compound  space group  case  functional  remark  HSE06 electron DOS mass [m₀]
orthorhombic Ca2O4Sn  Pbam  -  HSE06 with spin-orbit coupling where it matters, at 300 K  -  0.39
orthorhombic LaGaO3  Pnma  -  HSE06 with spin-orbit coupling where it matters, at 300 K  -  0.47
PbTiO4  I41md  carriers: electrons  HSE06 with spin-orbit coupling where it matters, at 300 K  -  0.40
Ga2Ti2O7  P21/c  -  HSE06 with spin-orbit coupling where it matters, at 300 K  -  6.51
rhombohedral MgO3Zr  R-3  -  HSE06 with spin-orbit coupling where it matters, at 300 K  -  13.03
orthorhombic In2O4Sr  Pnma  carriers: electrons  HSE06 with spin-orbit coupling where it matters, at 300 K  -  0.27
MgSnN2  Pna21  -  HSE06 with spin-orbit coupling where it matters, at 300 K  -  0.20
triclinic Al3B8Ga3O24Y2  P1  -  HSE06 with spin-orbit coupling where it matters, at 300 K  -  2.68
La2SiO5  P21/c  -  HSE06 with spin-orbit coupling where it matters, at 300 K  -  0.79
wulfenite (MoO4Pb)  -  -  HSE06 with spin-orbit coupling where it matters, at 300 K  -  4.15
orthorhombic O5SrTi2  Pnma  -  HSE06 with spin-orbit coupling where it matters, at 300 K  -  2.34
rock-salt CaO  Fm-3m  -  HSE06 with spin-orbit coupling where it matters, at 300 K  -  1.28
ScGaO3  P63cm  -  HSE06 with spin-orbit coupling where it matters, at 300 K  -  0.43
monoclinic HgO4Sm2  C2/m  -  HSE06 with spin-orbit coupling where it matters, at 300 K  without spin-orbit coupling  1.32
6H-CSi  P63mc  -  HSE06 with spin-orbit coupling where it matters, at 300 K  -  1.81
tetragonal GaO6Sr2Ta  I4/m  -  HSE06 with spin-orbit coupling where it matters, at 300 K  -  1.60